{"compound": "TiGeTe6", "space_group": "C2/m, no. 12", "system": "neutral Te vacancy (V_Te), site 4i at 0.35 0 0.98, Te-rich", "method": "r2SCAN+rVV10", "ΔE_f without atomic relaxation [eV]": 0.89, "change in total magnetic moment [μB]": 0.0}
{"compound": "KPdPS4", "space_group": "P4_2/mnm, no. 136", "system": "(102) surface plane, terminated by a half layer of P over S, from the bulk band edges", "method": "HSE", "ionization potential [eV]": 6.14}